Compound & Space group & Theory & Remark & Mixing enthalpy with respect to P-4m2 Na2MgZnAs2 and P-4m2 Na2MgZnSb2 [meV per atom] \\
\hline
orthorhombic Zn2Mg2Na4Sb3As & Fmm2 & r2SCAN+D3(BJ) & doubtful: it includes the strain energy of another functional's geometry & 9.634 \\
Na2MgZnSbAs & Pmm2 & GGA-PBEsol & doubtful: the cell and its end members may not have kept one structure & 11.73 \\